Simulation summary

r2SCAN+rVV10 run on rhombohedral NaYS2(0001)/cubic PbSe(111) finished: work of interfacial separation = 0.864 J m⁻², smallest cross-interface atomic separation = 2.77 Å, interfacial dipole = -2.27 eV
r2SCAN+rVV10 run on Fe2P-type Pd2Si(10-10)/hexagonal SrCuAs(10-10) (remark: this method failed a lab check: work of separation) finished: work of interfacial separation = 1.87 J m⁻²